First-principles data

Formula; Symmetry; System; Theory; Result; experiment
Ti₂RuCu; P4/mmm; (111)-oriented surface; r2SCAN meta-GGA; surface energy 2.10 J/m2; -
Rb₇Cu₅Nb₄O₄Te₁₂; P4₂/mcm; -; r2SCAN meta-GGA; volume 34.2 Å³/atom; -
SrAcAlTiO₆; R3m; -; HSE06 hybrid DFT; magnetic moment 0.00 μB/atom; -
Cu₃SbTe; P4/nmm; -; r2SCAN meta-GGA; magnetic moment 0.00 μB/atom; -
TaMnAl; Cmcm; (110)-oriented surface; r2SCAN meta-GGA; surface energy 2.36 J/m2; -
Zr33PdAu11C30; P3; (0001) surface; RPBE; adsorption energy of OH by RPBE 1.23 eV; -
SrY₄O₆; Cmcm; (013)-oriented surface; r2SCAN meta-GGA; surface energy 0.90 J/m2; -
Co₇Ga; Fm3̄m; Hᵢ; r2SCAN meta-GGA; "binding energy of one added H atom -0.19 eV; volume that one added H atom takes up 1.9 Å³; change of the cell's net moment with one H atom added -0.29 μB; net moment lost on adding one H atom 0.29 μB"; -
Ti₂VC₃; P6₃/mmc; -; DFT (PBEsol); bulk modulus 287 GPa; -
ScRhO3; R-3; -; HSE06 hybrid DFT; formation energy -2.27 eV/atom; -
Ba₂InN; Cmcm; -; r2SCAN+rVV10; "density 5.68 g/cm³; energy above competing phases 82 meV/atom; cohesive energy 3.57 eV/atom; states at Fermi level 0.43 per eV per atom"; -
Li₂CoN; P4/mmm; -; r2SCAN meta-GGA; magnetic moment 0.00 μB/atom; -
Mg₄CdS₅; I4/m; -; HSE06+D3; theoretical band gap 3.09 eV; -
KHf₂GeTe₂; P3̄m1; -; r2SCAN+rVV10; "density 7.60 g/cm³; cohesive energy 4.89 eV/atom; states at Fermi level 0.226 per eV per atom"; -
K₂LiCuTe₂; P4̄m2; -; HSE06+D3; formation energy -0.98 eV/atom; -
TlZr3N5; Cmcm; -; r2SCAN meta-GGA; volume 13.1 Å³/atom; -
Gd₂Co₂I; P6₃/mmc; -; r2SCAN meta-GGA; volume 23.8 Å³/atom; -
PmB₄; P4/mbm; -; r2SCAN meta-GGA; "density 5.87 g/cm³; energy above competing phases -85 meV/atom; states at Fermi level 0.09 per eV per atom"; -
InVI3; R-3; -; a learned potential, on a structure that the potential relaxed and DFT didn't; "volume by a learned potential, on a structure that it relaxed and DFT didn't 36.56 Å³ per atom; formation energy by a learned potential, on a structure that it relaxed and DFT didn't -0.581 eV per atom; energy above rivals by a learned potential, on a structure that it relaxed and DFT didn't 76 meV per atom"; -
Ag₃B₅O₉; P2₁2₁2₁; -; r2SCAN meta-GGA; magnetic moment 0.00 μB/atom; -
chalcopyrite MgGeP₂; -; -; r2SCAN meta-GGA; energy of the cheapest swap of two unlike atoms 1.52 eV; -
MgZnTe₂; I4̄2d; -; DD-r2SCANH with spin-orbit coupling; theoretical band gap 2.95 eV; -
PaFeRu₂; I4/mmm; -; r2SCAN meta-GGA; "largest atomic moment 3.00 μB; magnetisation 0.60 T; size of the spin polarisation at Fermi level 18 %"; -
CaBeSi2S6; I4/mcm; -; r2SCAN+rVV10; formation energy -1.18 eV/atom; -
Sc6V24C25; P1; -; r2SCAN meta-GGA; "shear modulus 162 GPa; Young's modulus 390 GPa"; -
La₂UO₆; C2/m; -; r2SCAN meta-GGA; bulk modulus 149 GPa; -
Nb₂N₃; P4̄m2; -; r2SCAN meta-GGA; "density 7.36 g/cm³; cohesive energy 6.56 eV/atom; states at Fermi level 0.231 per eV per atom"; -
Lu₃CuO₆; P1̄; (012)-oriented surface; r2SCAN+U+rVV10; surface energy 1.47 J/m2; -
KInTe₂; I4/mcm; -; HSE06 hybrid DFT; formation energy -0.84 eV/atom; -
Pt₃Ge; Imma; -; r2SCAN meta-GGA; theoretical band gap 0.00 eV; -
HgZn3O4; I-4m2; -; r2SCAN meta-GGA; electronic permittivity by r2SCAN 4.78; -
tetrarooseveltite (BiAsO₄); -; -; HSE06 hybrid DFT; formation energy -1.29 eV/atom; BiAsO4 (phase not stated): formation enthalpy -795.21 kJ/mol (298.15 K)